First-principles data

Task: estimate the HSE06 on r2SCAN+rVV10 geometries result for a self-supporting (112)-cut sheet of tetragonal anatase (I41/amd) TiO2 made up of 6 layers of cations (before adsorption) (remark: not checked against measurements; these methods wrongly put other TiO2 phases below rutile).
Answer: energy relative to the bulk rutile (P42/mnm) phase 172.8 meV per cation and energy of the crystal that it was cut from relative to the bulk rutile (P42/mnm) phase -91.7 meV per cation